{"compound": "amorphous SiO2 surface carrying 4.1 × 10¹⁴ OH/cm²", "system": "band of the Si-H stretch of SiH3 bonded to O (the lower in wavenumber of 2 such; one mode per cell) at the reacting site before the step O-H* + O-SiH3* → (O)2SiH2* + H2 (earlier: SiH3(NiPr2) binds at O-H and loses NiPr2 as HNiPr2), 1.5 nm² surface cell", "method": "PBEsol", "remark": "not checked against measurements; one small patch, and a learned potential made the glass; rough, from few k-points", "integrated IR absorption intensity per cell, summed over both in-plane polarisations [km/mol]": 220}
{"compound": "amorphous InGaZnO4 (cooled at 3 K/ps)", "system": "O atom (bonded to 2 Ga and 1 Zn; 3.18 Å from the defect) at an O vacancy holding one H (charge +1; as H on metal; the missing O was bonded to 2 Ga and 1 Zn; nearest metals Ga at 1.8 Å, Ga at 2.0 Å, Zn at 2.7 Å, Zn at 2.9 Å and Zn at 3.2 Å)", "method": "r2SCAN", "remark": "not checked against measurements; a learned potential made the glass; without the cell's charged background, about 0.2 eV higher per unit of positive charge; with the core hole its sign may differ", "O 1s binding energy shift without final-state effects, relative to the O average in the defect-free film [eV]": 0.00, "O 1s binding energy shift in the initial-state approximation, relative to the same atom without the defect [eV]": -0.02}